compound	case	theory	remark	⁶⁷Zn quadrupole coupling C_Q (eQV_zz/h) [MHz]
InGaZnO₄ (amorphous, quench rate = 270 K/ps)	Zn atom (bonded to 4 O; to 5 O without the defect; 2.53 Å from the defect) at an O vacancy (charge 0; the missing O was bonded to 1 In, 1 Ga and 1 Zn; nearest metals Ga at 1.6 Å, In at 2.4 Å, Zn at 2.5 Å, Zn at 2.8 Å and In at 3.0 Å)	HSE06 on r2SCAN geometries	such values missed their lab check; a learned potential made the glass; it may ionize in a larger cell	41.6